Simulation summary

| compound | system | method | shortest bond from adsorbate N to surface Co [Å] |
|---|---|---|---|
| BuNH2 adsorbed on bare Co(0001) | coverage 1.19 per nm², intact | rev-vdW-DF2 | 2.09 |